Simulation summary

Formula & Symmetry & Case & observed & Theory & Remark & Result \\
\hline
Ca$_2$SrF$_6$ & I4/mmm & neutral Sr vacancy defect ($\mathrm{Vac_{Sr}}$), 36-atom cell & - & r2SCAN+D3(BJ) & - & M$_{tot}$ per cell 2 Bohr magnetons; maximum local spin moment 0.206 Bohr magnetons \\
NbN (niobium nitride) & I4$_1$md & (110) face, 7.1 Å film & - & SCAN & - & electron affinity 2.60 eV \\
bcc molybdenum & - & (111) face, 4.5 Å film & work function = 4.3 eV (single crystal, (111) face, thermionic emission) & r²SCAN & doubtful & E$_{vac}$ − E$_F$ 3.90 eV \\
Sn$_2$CdNi & - & (10-10) film, about 7 Å thick (on the ordered crystal's own axes) & - & PBE & - & theoretical band gap E$_g$ 0.00 eV \\
ZnO (zinc oxide) & - & (10-10) film, about 11 Å thick & - & LDA & - & electron affinity 5.38 eV \\
WK$_2$Br$_5$Cl & I4mm & - & - & SevenNet-l3i5 (machine-learned potential) & - & highest zone-center phonon frequency of the computed cell 285.3 cm⁻¹ \\
Mo$_2$WNb$_2$ & I4/mmm & (101) face, 6.3 Å film & - & PBE & - & E$_{vac}$ − E$_F$ 3.63 eV \\
CuAu-ordered Ga$_2$SbAs & - & - & - & PBE & - & calculated density 5.202 g/cm³; nearest-neighbor distance averaged over all atoms 2.564 angstrom; average distance from As to its 4 nearest neighbors 2.535 angstrom; average distance from Sb to its 4 nearest neighbors 2.652 angstrom \\
LuF$_3$ (lutetium fluoride) & P$\bar{3}$m1 & (11$\bar{2}$0) face, 5.8 Å film & - & PW91 & doubtful: it includes the strain energy of another functional's geometry & surface energy 0.52 J/m² \\
CdS (cadmium sulfide) & R3m & under -0.75% of biaxial strain in the (111) plane & unstrained CdS (P63mc): band gap = 2.4 eV (bulk) & PBE0@PBE & - & theoretical largest eigenvalue gap in the neighborhood of the Fermi level 2.884 eV; theoretical electronic gap between occupied and empty levels 2.884 eV \\
GeSiO$_4$ & P2$_1$ & - & - & PBE & - & ΔE$_f$ -2.18 eV atom⁻¹ \\
Y3GaSc6N10 & Pm & - & - & TPSS & doubtful: it includes the strain energy of another functional's geometry & mixing energy relative to Y$_2$Sc$_3$N$_5$ and Ga$_2$Sc$_3$N$_5$ in the C2/m structure 22.99 meV/atom \\